HSE06 on r²SCAN+rVV10 geometries gives monoclinic (P21/c) Hf0.25Zr0.75O2 (stress-free, one quasi-random Zr24Hf8O64 cell) (remark: not checked against measurements) an offset of the highest occupied level from that of the polar Pca2_1 phase, aligned at the anions of 0.01 eV and a ΔE_CBM vs polar Pca21 phase (anion alignment) of -0.30 eV. HSE06 on r²SCAN+rVV10 geometries predicts that antipolar orthorhombic (Pbca) Hf0.5Zr0.5O2 with La on 12.5% of the cation sites, Ge on 6.25% of the cation sites and compensating vacancies on 3.12% of the O sites (stress-free, one quasi-random Hf13Zr13La4Ge2O62 cell) (remark: not checked against measurements) has an offset of the highest occupied level from that of the polar Pca2_1 phase, aligned at the anions of -0.01 eV and a ΔE_CBM vs polar Pca21 phase (anion alignment) of -0.05 eV. HSE06 on r²SCAN+rVV10 geometries predicts that charge-compensated La-doped tetragonal ZrO₂ (P42/nmc) with La on 12.5% of cation sites and vacancies on 3.12% of O sites (relaxed lattice parameters and positions (zero stress), one Zr₂₈La₄O₆₂ SQS, no configurational averaging) (remark: not checked against measurements; the polar phase is strongly distorted) has an offset of the highest occupied level from that of the polar Pca2_1 phase, aligned at the anions of -0.15 eV and a ΔE_CBM vs polar Pca21 phase (anion alignment) of 0.14 eV. HSE06 on r²SCAN+rVV10 geometries predicts that charge-compensated Mn-doped HfO₂, space group Pbcn (No. 60), 3.12% cation-site doping, 1.56% of O sites vacant (relaxed lattice parameters and positions (zero stress), one Hf₃₁MnO₆₃ SQS, no configurational averaging) (remark: not checked against measurements) has an offset of the highest occupied level from that of the polar Pca2_1 phase, aligned at the anions of 0.38 eV and a ΔE_CBM vs polar Pca21 phase (anion alignment) of -0.14 eV. HSE06 on r²SCAN+rVV10 geometries gives antipolar orthorhombic (Pbca) Hf0.5Zr0.5O2 with Sr on 9.38% of the cation sites and compensating vacancies on 4.69% of the O sites (stress-free, one quasi-random Zr15Hf14Sr3O61 cell) (remark: not checked against measurements) an offset of the highest occupied level from that of the polar Pca2_1 phase, aligned at the anions of -0.14 eV and a ΔE_CBM vs polar Pca21 phase (anion alignment) of 0.19 eV. HSE06 on r²SCAN+rVV10 geometries predicts that (La, Al)-codoped Hf₀.₅Zr₀.₅O₂ in the antipolar Pbca structure (3.12% and 3.12% cation substitution, respectively, with compensating vacancies at 1.56% of O sites) (relaxed lattice parameters and positions (zero stress), one Hf₁₅Zr₁₅LaAlO₆₃ SQS, no configurational averaging) (remark: not checked against measurements) has an offset of the highest occupied level from that of the polar Pca2_1 phase, aligned at the anions of -0.05 eV and a ΔE_CBM vs polar Pca21 phase (anion alignment) of 0.21 eV. HSE06 on r²SCAN+rVV10 geometries gives tetragonal (P42/nmc) Hf0.5Zr0.5O2 with Al on 6.25% of the cation sites, Sc on 6.25% of the cation sites and compensating vacancies on 3.12% of the O sites (stress-free, one quasi-random Hf14Zr14Al2Sc2O62 cell) (remark: not checked against measurements; a more distorted form of the stress-free polar phase is lower; the tetragonal cell is distorted, and is tetragonal only on average) an offset of the highest occupied level from that of the polar Pca2_1 phase, aligned at the anions of -0.10 eV and a ΔE_CBM vs polar Pca21 phase (anion alignment) of 0.46 eV. HSE06 on r²SCAN+rVV10 geometries predicts that cerium-doped o-HfO₂ (Pbcn), dopant content 9.38% of cation sites (relaxed lattice parameters and positions (zero stress), one Hf₂₉Ce₃O₆₄ SQS, no configurational averaging) (remark: not checked against measurements) has an offset of the highest occupied level from that of the polar Pca2_1 phase, aligned at the anions of -0.34 eV and a ΔE_CBM vs polar Pca21 phase (anion alignment) of -0.23 eV. HSE06 on r²SCAN+rVV10 geometries gives charge-compensated Nd-doped tetragonal ZrO₂ (P42/nmc) with Nd on 6.25% of cation sites and vacancies on 1.56% of O sites (relaxed lattice parameters and positions (zero stress), one Zr₃₀Nd₂O₆₃ SQS, no configurational averaging) (remark: not checked against measurements; 4f levels left out) an offset of the highest occupied level from that of the polar Pca2_1 phase, aligned at the anions of -0.09 eV and a ΔE_CBM vs polar Pca21 phase (anion alignment) of 0.66 eV. HSE06 on r²SCAN+rVV10 geometries gives In-doped antipolar orthorhombic Pbca HfO₂ with 18.8% In on the cation sites and 4.69% charge-compensating O vacancies on the O sites (relaxed lattice parameters and positions (zero stress), one Hf₂₆In₆O₆₁ SQS, no configurational averaging) (remark: not checked against measurements) an offset of the highest occupied level from that of the polar Pca2_1 phase, aligned at the anions of -0.06 eV and a ΔE_CBM vs polar Pca21 phase (anion alignment) of -0.03 eV. HSE06 on r²SCAN+rVV10 geometries predicts that antipolar orthorhombic (Pbca) ZrO2 with La on 6.25% of the cation sites, Ga on 6.25% of the cation sites and compensating vacancies on 3.12% of the O sites (stress-free, one quasi-random Zr28La2Ga2O62 cell) (remark: not checked against measurements; the polar phase is strongly distorted) has an offset of the highest occupied level from that of the polar Pca2_1 phase, aligned at the anions of -0.01 eV and a ΔE_CBM vs polar Pca21 phase (anion alignment) of 0.09 eV. HSE06 on r²SCAN+rVV10 geometries predicts that tetragonal (P42/nmc) ZrO₂ co-doped with 6.25 at.% La and 6.25 at.% Ta (cation basis) (relaxed lattice parameters and positions (zero stress), one Zr₂₈La₂Ta₂O₆₄ SQS, no configurational averaging) (remark: not checked against measurements) has an offset of the highest occupied level from that of the polar Pca2_1 phase, aligned at the anions of -0.14 eV and a ΔE_CBM vs polar Pca21 phase (anion alignment) of 0.10 eV. HSE06 on r²SCAN+rVV10 geometries gives O-deficient monoclinic Hf₀.₅Zr₀.₅O₂ (P21/c) with 3.12% of O sites vacant and uncompensated (relaxed lattice parameters and positions (zero stress), one Hf₁₆Zr₁₆O₆₂ SQS, no configurational averaging) (remark: not checked against measurements) an offset of the highest occupied level from that of the polar Pca2_1 phase, aligned at the anions of 0.54 eV and a ΔE_CBM vs polar Pca21 phase (anion alignment) of -0.08 eV. HSE06 on r²SCAN+rVV10 geometries predicts that antipolar orthorhombic (Pbca) ZrO2 with Ge on 12.5% of the cation sites, with the dopants filling adjacent cation planes in turn, normal to the polar phase's a axis (fully relaxed Zr₂₈Ge₄O₆₄ supercell) (remark: not checked against measurements) has an offset of the highest occupied level from that of the polar Pca2_1 phase, aligned at the anions of 0.20 eV and a ΔE_CBM vs polar Pca21 phase (anion alignment) of -0.23 eV. HSE06 on r²SCAN+rVV10 geometries gives La/Mo-codoped HfO₂ in the antipolar Pbca phase, 12.5 cation% La and 6.25 cation% Mo (relaxed lattice parameters and positions (zero stress), one Hf₂₆La₄Mo₂O₆₄ SQS, no configurational averaging) (remark: not checked against measurements) an offset of the highest occupied level from that of the polar Pca2_1 phase, aligned at the anions of 0.07 eV and a ΔE_CBM vs polar Pca21 phase (anion alignment) of -0.04 eV. HSE06 on r²SCAN+rVV10 geometries predicts that charge-compensated Sb-doped tetragonal Hf₀.₅Zr₀.₅O₂ (P42/nmc) with Sb on 18.8% of cation sites and vacancies on 4.69% of O sites (relaxed lattice parameters and positions (zero stress), one Hf₁₃Zr₁₃Sb₆O₆₁ SQS, no configurational averaging) (remark: not checked against measurements; the tetragonal cell is distorted, and is tetragonal only on average) has an offset of the highest occupied level from that of the polar Pca2_1 phase, aligned at the anions of -0.04 eV and a ΔE_CBM vs polar Pca21 phase (anion alignment) of 0.34 eV. HSE06 on r²SCAN+rVV10 geometries predicts that tetragonal (P42/nmc) ZrO2 with La on 6.25% of the cation sites and compensating vacancies on 1.56% of the O sites, with the dopants filling adjacent cation planes in turn, normal to the polar phase's b axis (stress-free, Zr30La2O63 cell) (remark: not checked against measurements) has an offset of the highest occupied level from that of the polar Pca2_1 phase, aligned at the anions of -0.06 eV and a ΔE_CBM vs polar Pca21 phase (anion alignment) of 0.49 eV. HSE06 on r²SCAN+rVV10 geometries predicts that a Pbcn-phase HfO₂ supercell with 3.12 La and 3.12 Al substituents per 100 cation sites and 1.56 charge-compensating vacancies per 100 O sites (relaxed lattice parameters and positions (zero stress), one Hf₃₀LaAlO₆₃ SQS, no configurational averaging) (remark: not checked against measurements) has an offset of the highest occupied level from that of the polar Pca2_1 phase, aligned at the anions of -0.20 eV and a ΔE_CBM vs polar Pca21 phase (anion alignment) of -0.41 eV. HSE06 on r²SCAN+rVV10 geometries predicts that charge-compensated Dy-doped tetragonal HfO₂ (P42/nmc) with Dy on 6.25% of cation sites and vacancies on 1.56% of O sites (relaxed lattice parameters and positions (zero stress), one Hf₃₀Dy₂O₆₃ SQS, no configurational averaging) (remark: not checked against measurements; 4f levels left out) has an offset of the highest occupied level from that of the polar Pca2_1 phase, aligned at the anions of -0.10 eV and a ΔE_CBM vs polar Pca21 phase (anion alignment) of 1.08 eV. HSE06 on r²SCAN+rVV10 geometries predicts that monoclinic (P21/c) HfO2 with Ta on 12.5% of the cation sites and compensating vacancies on 3.12% of the cation sites (stress-free, one quasi-random Hf27Ta4O64 cell) (remark: not checked against measurements) has an offset of the highest occupied level from that of the polar Pca2_1 phase, aligned at the anions of -0.07 eV and a ΔE_CBM vs polar Pca21 phase (anion alignment) of -0.04 eV. HSE06 on r²SCAN+rVV10 geometries predicts that monoclinic Hf₀.₅Zr₀.₅O₂, space group P21/c, with Ge substituted on 18.8% of the cation sublattice (relaxed lattice parameters and positions (zero stress), one Hf₁₃Zr₁₃Ge₆O₆₄ SQS, no configurational averaging) (remark: not checked against measurements; the polar phase is strongly distorted; the monoclinic phase is strongly distorted) has an offset of the highest occupied level from that of the polar Pca2_1 phase, aligned at the anions of 0.04 eV and a ΔE_CBM vs polar Pca21 phase (anion alignment) of 0.03 eV. HSE06 on r²SCAN+rVV10 geometries predicts that Y/Nb-codoped ZrO₂ in the antipolar Pbca phase, 12.5 cation% Y and 12.5 cation% Nb (relaxed lattice parameters and positions (zero stress), one Zr₂₄Y₄Nb₄O₆₄ SQS, no configurational averaging) (remark: not checked against measurements) has an offset of the highest occupied level from that of the polar Pca2_1 phase, aligned at the anions of -0.07 eV and a ΔE_CBM vs polar Pca21 phase (anion alignment) of -0.17 eV. HSE06 on r²SCAN+rVV10 geometries predicts that tetragonal Hf₀.₅Zr₀.₅O₂ (P42/nmc) whose cation sites are 12.5% Al and 6.25% Ce and whose O sites are 3.12% vacant for charge compensation (relaxed lattice parameters and positions (zero stress), one Hf₁₃Zr₁₃Al₄Ce₂O₆₂ SQS, no configurational averaging) (remark: not checked against measurements; the tetragonal cell is distorted, and is tetragonal only on average) has an offset of the highest occupied level from that of the polar Pca2_1 phase, aligned at the anions of -0.11 eV and a ΔE_CBM vs polar Pca21 phase (anion alignment) of 0.38 eV. HSE06 on r²SCAN+rVV10 geometries gives the antipolar Pbca phase of HfO₂ with 50% Zr substitution on the cation sublattice (relaxed lattice parameters and positions (zero stress), one Hf₁₆Zr₁₆O₆₄ SQS, no configurational averaging) (remark: not checked against measurements) an offset of the highest occupied level from that of the polar Pca2_1 phase, aligned at the anions of -0.13 eV and a ΔE_CBM vs polar Pca21 phase (anion alignment) of -0.19 eV.